Formula & Space group & Functional & E$_{mix}$ (ref. ZnSe and BeSe, both F$\bar{4}$3m) [meV atom⁻¹] \\
\hline
BeSe$_{4}$Zn$_{3}$ & P$\bar{4}$3m & r2SCAN & 15.82 \\